Simulation summary

Compound, Case, Method, Nearest-neighbour N_ads–Ir_surf distance [Å], r(N–H) within the adsorbate [Å]
NH3 adsorbed on Ir(111) precovered with 1.9 CH2CHCH2 per nm², 1.03 nm² cell, rev-vdW-DF2, 2.16, 1.02